Simulation summary

Crystal & Space group & Theory & Formation enthalpy [eV/atom] \\
\hline
CuCeCaS4 & P21/m & DFT (r2SCAN) & -1.61 \\
Bi2CuTi6 & P-62m & DFT (r2SCAN) & -0.17 \\
K2BaGeSe4 & I-42m & r2SCAN+rVV10 & -1.34 \\
La2YCo9 & R-3m & DFT (r2SCAN) & 0.01 \\
PdFe2Ti3 & P4/mmm & DFT (r2SCAN) & -0.34 \\
Rh4Fe3Mg & R-3m & DFT (r2SCAN) & -0.34 \\
K3Pr2HoS6 & C2/m & r2SCAN+rVV10 & -2.15 \\
Rb4N2Br3 & C2/c & r2SCAN+rVV10 & -1.35 \\
ScZrBi & P4/nmm & DFT (r2SCAN) & -0.58 \\
Pd2Ni2Co3 & C2/m & DFT (r2SCAN) & 0.04 \\
Au3Pd3Mg2 & Pmmm & DFT (r2SCAN) & -0.56 \\
C9H6INO & P21/c & r2SCAN+rVV10 & 0.05 \\
Bi4PtPd3 & Cm & DFT (r2SCAN) & -0.24 \\
MoFrCl6 & C2/c & r2SCAN+U+rVV10 & -1.30 \\
CuSr2N2 & I4/mmm & DFT (r2SCAN) & -0.57 \\
AuIrHf2 & P4/mmm & DFT (r2SCAN) & -0.70 \\